{"compound": "MnRbCs2O4", "space_group": "Imm2", "system": "spins up-up-down", "method": "DFT (PBEsol)", "magnetic moment per atom [μ_B/atom]": 0.08}
{"compound": "Cu4SmLaMg2", "space_group": "P-6m2", "method": "DFT (PBEsol)", "magnetic moment per atom [μ_B/atom]": 0.76}
{"compound": "WVSTe3", "space_group": "P3m1", "system": "on the lattice of WMoSTe3", "method": "rev-vdW-DF2", "magnetic moment per atom [μ_B/atom]": 0.13}
{"compound": "Ru2InYO7", "space_group": "Imma", "method": "DFT (PBEsol)", "remark": "not the ground state", "magnetic moment per atom [μ_B/atom]": 0.19}
{"compound": "IrMnO4", "space_group": "P2/m", "system": "-2% biaxial strain in the (100) plane", "method": "mBEEF", "remark": "doubtful", "magnetic moment per atom [μ_B/atom]": 0.35}
{"compound": "CrZr4N5", "space_group": "R-3m", "system": "+1.2% uniaxial strain along [0001]", "method": "TASK", "magnetic moment per atom [μ_B/atom]": 0.23}
{"compound": "VMg2O3", "space_group": "C2/m", "method": "AM05", "magnetic moment per atom [μ_B/atom]": 0.00}
{"compound": "Ga2CoO6", "space_group": "Pnnm", "system": "spins ferromagnetic", "method": "HSE06 hybrid DFT", "magnetic moment per atom [μ_B/atom]": 0.33}